DFT results

Crystal & Symmetry & System & Method & Remark & Result \\
\hline
ZnO & - & fluorine incorporated on the oxygen sublattice (F$_{O}$), under the most favourable growth conditions for the dopant, Δμ_F = -3.9 eV and Δμ_O = -3.28 eV relative to the elemental phases & r2SCAN with HSE06 band edges + a hydrogenic model with r2SCAN's band mass & not checked against measurements & E$_{form}$ at the VBM (q = 0) 0.41 eV \\
4H-SiC & P63mc, hexagonal & erbium-on-carbon substitution, substitutional 2a site bonded to 4 Si, mean bond length at the site 1.89 Å, atoms exchanged with the pure elemental phases & HSE06 hybrid DFT & an unsure finite-size correction; the guest's 4f shell is frozen; not checked against measurements & E$_{form}$ at the VBM (q = +5) 4.47 eV \\
bixbyite In$_{2}$O$_{3}$ & - & hydrogen incorporated on the oxygen sublattice (H$_{O}$), under the most favourable growth conditions for the dopant, Δμ_H = -0.71 eV and Δμ_O = -3.07 eV relative to the elemental phases & r2SCAN with HSE06 band edges & not checked against measurements & E$_{form}$ at the VBM (q = +1) -1.46 eV; defect formation energy at mid-gap -0.15 eV \\
monoclinic As$_{2}$Se$_{3}$ & - & molybdenum interstitial (Mo$_{i}$), dopant-favourable growth limit, μ_Mo − μ_Mo(elemental) = -1.8 eV & r2SCAN+rVV10 with HSE06 band edges & a lower state may be missing; not checked against measurements & E$_{form}$ at the VBM (q = -3) 8.02 eV; E$_{form}$ at the VBM (q = -4) 10.80 eV; defect formation energy at mid-gap 3.02 eV \\
alpha-Ga$_{2}$O$_{3}$ & - & antimony incorporated on the gallium sublattice (Sb$_{Ga}$), under the most favourable growth conditions for the dopant, Δμ_Sb = 0 eV and Δμ_Ga = -1.56 eV relative to the elemental phases & r2SCAN with HSE06 band edges & not checked against measurements & E$_{form}$ at the VBM (q = +2) -5.00 eV; E$_{form}$ at the VBM (q = 0) 2.77 eV; defect formation energy at mid-gap -0.37 eV \\
wurtzite GaN & P63mc & Ge on Ga's site, in the growth that favours it most, with chemical potentials relative to the elements of 0 eV for Ge and -0.27 eV for Ga & r2SCAN with HSE06 band edges & not checked against measurements & E$_{form}$ at the VBM (q = +1) -1.42 eV; defect formation energy at mid-gap 0.19 eV \\
sinoite (Si$_{2}$ON$_{2}$) & - & arsenic incorporated on the nitrogen sublattice (As$_{N}$), under the most favourable growth conditions for the dopant, Δμ_As = -0.09 eV and Δμ_N = -2.18 eV relative to the elemental phases & r2SCAN with HSE06 band edges & not converged with the cell's size; an unsure finite-size correction; not checked against measurements & E$_{form}$ at the VBM (q = +2) 1.52 eV \\
2H-WSe$_{2}$ & - & platinum interstitial (Pt$_{i}$), dopant-favourable growth limit, μ_Pt − μ_Pt(elemental) = -0.19 eV & r2SCAN+rVV10 with HSE06 band edges & a lower state may be missing; not checked against measurements & E$_{form}$ at the VBM (q = 0) 2.45 eV; defect formation energy at mid-gap 2.45 eV \\
Al$_{7}$GaN$_{8}$ & Cm & carbon interstitial (C$_{i}$), atomically ordered alloy, growth limit most favourable to defect formation, carbon chemical potential of 0 eV measured from the element & r2SCAN with HSE06 band edges & a lower state may be missing; an unsure finite-size correction; not checked against measurements & E$_{form}$ at the VBM (q = +4) 0.29 eV; E$_{form}$ at the VBM (q = +3) 1.44 eV \\
FeSi-type RuSi & - & oxygen interstitial (O$_{i}$), dopant-favourable growth limit, μ_O − μ_O(elemental) = -3.87 eV & r2SCAN with HSE06 band edges & an unsure finite-size correction; a lower state may be missing; not checked against measurements & E$_{form}$ at the VBM (q = 0) 4.68 eV; defect formation energy at mid-gap 4.68 eV \\
GaInZnO$_{4}$ & R3m & erbium incorporated on the zinc sublattice (Er$_{Zn}$), under the most favourable growth conditions for the dopant, Δμ_Er = -5.07 eV and Δμ_Zn = -0.21 eV relative to the elemental phases & r2SCAN with HSE06 band edges + a hydrogenic model with r2SCAN's band mass & the guest's 4f shell is frozen; not checked against measurements & E$_{form}$ at the VBM (q = 0) 0.92 eV \\
Ta$_{3}$N$_{5}$ & Cmcm & chlorine incorporated on the nitrogen sublattice (Cl$_{N}$), 8f Wyckoff site, 3 Ta neighbours at a mean 2.01 Å, Δμ_Cl = -1.58 eV, Δμ_N = -1.02 eV & r2SCAN with HSE06 band edges + a hydrogenic model with r2SCAN's band mass & not converged with the cell's size; not checked against measurements & E$_{form}$ at the VBM (q = +1) 0.18 eV; E$_{form}$ at the VBM (q = 0) 2.44 eV \\
wurtzite InN & P63mc & Mo on In's site, with chemical potentials relative to the elements of -1.07 eV for Mo and 0 eV for In & r2SCAN with HSE06 band edges & an unsure finite-size correction; not checked against measurements & E$_{form}$ at the VBM (q = +3) -3.01 eV; defect formation energy at mid-gap -1.99 eV \\
B4C & Cm & interstitial Ni, in the growth that favours it most, with chemical potentials relative to the elements of -0.37 eV for Ni & r2SCAN with HSE06 band edges & a lower state may be missing; not checked against measurements & E$_{form}$ at the VBM (q = +2) 1.77 eV; E$_{form}$ at the VBM (q = +1) 1.95 eV; E$_{form}$ at the VBM (q = 0) 3.04 eV; E$_{form}$ at the VBM (q = -1) 7.03 eV; E$_{form}$ at the VBM (q = -2) 10.51 eV; defect formation energy at mid-gap 3.04 eV \\
tetragonal BaTiO3 & P4mm & Ru on Ba's site, in the growth that favours it most, with chemical potentials relative to the elements of 0 eV for Ru and -5.08 eV for Ba & r2SCAN with HSE06 band edges & the perfect host is probably unstable at 0 K; not checked against measurements & E$_{form}$ at the VBM (q = +5) -4.02 eV; E$_{form}$ at the VBM (q = +4) -4.08 eV; E$_{form}$ at the VBM (q = +3) -2.50 eV; E$_{form}$ at the VBM (q = +2) -1.50 eV; E$_{form}$ at the VBM (q = +1) 0.45 eV; E$_{form}$ at the VBM (q = 0) 2.74 eV \\
monoclinic ZrO2 & P21/c & interstitial Si, in the growth that favours it most, with chemical potentials relative to the elements of -0.02 eV for Si & r2SCAN with HSE06 band edges & a lower state may be missing; not checked against measurements & E$_{form}$ at the VBM (q = +3) -6.39 eV; E$_{form}$ at the VBM (q = +2) -3.85 eV; E$_{form}$ at the VBM (q = +1) 0.83 eV; E$_{form}$ at the VBM (q = 0) 4.99 eV \\
γ-InSe & R3m & interstitial Mo, in the growth that favours it most, with chemical potentials relative to the elements of 0 eV for Mo & r2SCAN+rVV10 with HSE06 band edges & a lower state may be missing; not checked against measurements & E$_{form}$ at the VBM (q = +2) 1.93 eV; E$_{form}$ at the VBM (q = +1) 2.62 eV; defect formation energy at mid-gap 3.09 eV \\
Cu2O & Pn-3m & Ru on Cu's site, in the growth that favours it most, with chemical potentials relative to the elements of -0.45 eV for Ru and 0 eV for Cu & r2SCAN with HSE06 band edges & not checked against measurements & E$_{form}$ at the VBM (q = +1) 1.35 eV; E$_{form}$ at the VBM (q = 0) 2.35 eV; E$_{form}$ at the VBM (q = -1) 4.09 eV; defect formation energy at mid-gap 2.35 eV \\
B-Nb$_{2}$O$_{5}$ & - & boron interstitial (B$_{i}$), dopant-favourable growth limit, μ_B − μ_B(elemental) = -1.87 eV & r2SCAN with HSE06 band edges + a polaron self-interaction correction & a lower state may be missing; not checked against measurements & E$_{form}$ at the VBM (q = +2) -5.56 eV \\
ZrHfO$_{4}$ & Cmmm & chromium incorporated on the hafnium sublattice (Cr$_{Hf}$), μ$_{i}$ = μ$_{i}$(pure element) for every species & HSE06 hybrid DFT & a hybrid suits this metal reservoir poorly; not checked against measurements & E$_{form}$ at the VBM (q = -2) 11.77 eV \\
orthorhombic GeSe & - & hafnium incorporated on the germanium sublattice (Hf$_{Ge}$), under the most favourable growth conditions for the dopant, Δμ_Hf = -3.73 eV and Δμ_Ge = 0 eV relative to the elemental phases & r2SCAN+rVV10 with HSE06 band edges & not checked against measurements & E$_{form}$ at the VBM (q = +2) 1.35 eV; E$_{form}$ at the VBM (q = +1) 2.12 eV; defect formation energy at mid-gap 2.71 eV \\
rhombohedral YOF & R$\bar{3}$m & copper interstitial (Cu$_{i}$), dopant-favourable growth limit, μ_Cu − μ_Cu(elemental) = 0 eV & r2SCAN with HSE06 band edges & a lower state may be missing; not checked against measurements & E$_{form}$ at the VBM (q = +2) -1.83 eV; E$_{form}$ at the VBM (q = +1) -0.21 eV; E$_{form}$ at the VBM (q = 0) 5.40 eV; E$_{form}$ at the VBM (q = -1) 10.47 eV; defect formation energy at mid-gap 3.11 eV \\
MgO & - & chromium interstitial (Cr$_{i}$), dopant-favourable growth limit, μ_Cr − μ_Cr(elemental) = 0 eV & r2SCAN with HSE06 band edges & a lower state may be missing; an unsure finite-size correction; not checked against measurements & E$_{form}$ at the VBM (q = +4) -0.48 eV; E$_{form}$ at the VBM (q = +3) -1.19 eV \\
zircon-type HfSiO$_{4}$ & - & ruthenium incorporated on the hafnium sublattice (Ru$_{Hf}$), μ$_{i}$ = μ$_{i}$(pure element) for every species & HSE06 hybrid DFT & a hybrid suits this metal reservoir poorly; not checked against measurements & E$_{form}$ at the VBM (q = -2) 18.22 eV; E$_{form}$ at the VBM (q = -4) 30.79 eV \\
Zn2SnO4 & P4122 & Au on Zn's site, on the 4c site with 4 O neighbours at a mean 1.99 Å, in the growth that favours it most, with chemical potentials relative to the elements of 0 eV for Au and -2.18 eV for Zn & r2SCAN with HSE06 band edges & not checked against measurements & E$_{form}$ at the VBM (q = +2) 1.06 eV; E$_{form}$ at the VBM (q = +1) 1.80 eV; E$_{form}$ at the VBM (q = 0) 2.95 eV; E$_{form}$ at the VBM (q = -1) 5.10 eV; defect formation energy at mid-gap 2.95 eV \\
AlIn$_{3}$As$_{4}$ & P$\bar{4}$3m & boron interstitial (B$_{i}$), atomically ordered alloy, growth limit most favourable to defect formation, boron chemical potential of -0.12 eV measured from the element & r2SCAN+rVV10 with HSE06 band edges & a lower state may be missing; not checked against measurements & E$_{form}$ at the VBM (q = +3) 2.79 eV; E$_{form}$ at the VBM (q = +2) 2.99 eV; E$_{form}$ at the VBM (q = +1) 2.84 eV; E$_{form}$ at the VBM (q = -1) 5.30 eV; defect formation energy at mid-gap 3.36 eV \\
GeSi$_{3}$ & P$\bar{4}$m2 & zinc incorporated on the germanium sublattice (Zn$_{Ge}$), alloy with ordered site occupancies, growth conditions best suited to forming the defect, μ_Zn − μ_Zn(elemental) = 0 eV, μ_Ge − μ_Ge(elemental) = 0 eV & r2SCAN with HSE06 band edges & not checked against measurements & E$_{form}$ at the VBM (q = 0) 2.30 eV; E$_{form}$ at the VBM (q = -1) 2.42 eV; E$_{form}$ at the VBM (q = -2) 2.88 eV; defect formation energy at mid-gap 1.96 eV \\
In4AsP3 & P-43m & interstitial Cr, an ordered alloy, in the growth that favours it most, with chemical potentials relative to the elements of -0.4 eV for Cr & r2SCAN+rVV10 with HSE06 band edges & a lower state may be missing; the defect may not keep this charge in a larger cell; an unsure finite-size correction; not checked against measurements & E$_{form}$ at the VBM (q = +3) 1.11 eV \\
monoclinic HfO2 & P21/c & Ba on Hf's site, in the growth that favours it most, with chemical potentials relative to the elements of -5.74 eV for Ba and -9.21 eV for Hf & r2SCAN with HSE06 band edges & not converged with the cell's size; an unsure finite-size correction; not checked against measurements & E$_{form}$ at the VBM (q = +4) 4.80 eV \\
2H-WS$_{2}$ & P6$_{3}$/mmc & carbon incorporated on the tungsten sublattice (C$_{W}$), under the most favourable growth conditions for the dopant, Δμ_C = 0 eV and Δμ_W = -2.74 eV relative to the elemental phases & r2SCAN+rVV10 with HSE06 band edges & not checked against measurements & E$_{form}$ at the VBM (q = +1) 5.33 eV; E$_{form}$ at the VBM (q = 0) 5.18 eV; E$_{form}$ at the VBM (q = -1) 5.86 eV; E$_{form}$ at the VBM (q = -2) 7.19 eV; defect formation energy at mid-gap 5.07 eV \\
α-BeO & - & molybdenum incorporated on the beryllium sublattice (Mo$_{Be}$), under the most favourable growth conditions for the dopant, Δμ_Mo = 0 eV and Δμ_Be = -2.78 eV relative to the elemental phases & r2SCAN with HSE06 band edges & not checked against measurements & E$_{form}$ at the VBM (q = +1) 1.55 eV; E$_{form}$ at the VBM (q = 0) 7.02 eV; E$_{form}$ at the VBM (q = -1) 13.89 eV; E$_{form}$ at the VBM (q = -2) 22.27 eV; defect formation energy at mid-gap 6.34 eV \\
ZnSe & - & copper incorporated on the zinc sublattice (Cu$_{Zn}$), under the most favourable growth conditions for the dopant, Δμ_Cu = -0.41 eV and Δμ_Zn = -1.7 eV relative to the elemental phases & r2SCAN with HSE06 band edges & not checked against measurements & E$_{form}$ at the VBM (q = -1) 1.41 eV; defect formation energy at mid-gap 0.20 eV \\